DFT results

Q: What does DFT (LDA) give for BaS2O [No. 41] (remark: doubtful: it includes the strain energy of another functional's geometry)?
A: The energy of mixing ΔE_mix (reference states: BaO3 and BaS3, both in space group Aea2) is 117.1 meV/atom.